Calculations on TaAu [Cmmm] with WC yield a calculated electronic band gap of 0.00 eV.

Calculations on SrBa3H4N4 [Imm2] with TASK yield a calculated electronic band gap of 2.89 eV.

Calculations on Cd2Be2S3Se [R3m] with DFT-r2SCAN yield a calculated electronic band gap of 2.11 eV.

With evGW0@r2SCAN, we obtain for YN [P63/mmc] (strained +4.5% in shear between [1-100] and [11-20]) a calculated electronic band gap of 1.71 eV. In experiments on unstrained YN (Fm-3m), the band gap is 1.5 eV.

Calculations on HgZn3Se4 [Amm2] with r2SCAN+D3(BJ) yield a calculated electronic band gap of 1.04 eV.

With DFT-PBEsol, we obtain for BiRu2Mn [Fm-3m] (using the MnRu2Sb cell parameters) a calculated electronic band gap of 0.00 eV.

With SCAN, we obtain for RuVMo4 [P4/mmm] (using the Nb4VRu cell parameters) a calculated electronic band gap of 0.00 eV.

With SCAN, we obtain for In4Al2AsBi5 [P3m1] (using the In4Al2AsSb5 cell parameters) a calculated electronic band gap of 0.00 eV.

With DFT-HSE06, we obtain for GaPd2ZnSr [I-4m2] a calculated electronic band gap of 0.00 eV.

Calculations on Nb2TiB4 [Immm] with DFT-r2SCAN yield a calculated electronic band gap of 0.00 eV.

With DFT-HSE06, we obtain for In2Al3N5 [I-4m2] (on the lattice of In2Ga3N5) a calculated electronic band gap of 2.00 eV.

Calculations on Rh3Ti5 [Im-3m] with DFT-r2SCAN yield a calculated electronic band gap of 0.00 eV.

Calculations on ZnHg3CdS5 [R3m] with r2SCAN50 yield a calculated electronic band gap of 3.34 eV.

With DFT-HSE06, we obtain for AgAu2Mg3 [P4/mmm] a calculated electronic band gap of 0.00 eV.

With DFT-HSE06, we obtain for TiGeO4 [P21212] a calculated electronic band gap of 3.80 eV.

With GFN1-xTB (tight binding), we obtain for Si7C [P-4m2] ((001) plane strained biaxially by +0.5%) (remark: doubtful: so small a gap may close between the k-points) a calculated electronic band gap of 0.03 eV.